YScGa2N4 [Cm], at 9 GPa by DFT (PBE) -> a 10.39 Å, unit-cell edge length b 3.120 Å, lattice parameter c 5.560 Å, mass density 6.114 g/cm3, mean nearest-neighbour distance 2.107 Å, shortest N–neighbor distance in the first coordination shell 2.017 Å
Mo1 N2 V1 [P3m1, no. 156] by DFT (PBEsol) -> a 2.782 Å, lattice parameter c 10.91 Å, mass density 7.947 g/cm3, mean nearest-neighbour distance 2.088 Å, shortest V–neighbor distance in the first coordination shell 2.058 Å, longest V–neighbour distance in the first coordination sphere 2.082 Å